## InBNSb (Cm)
rVV10 results
B-site bond distance averaged over the first neighbor shell: 1.635 Å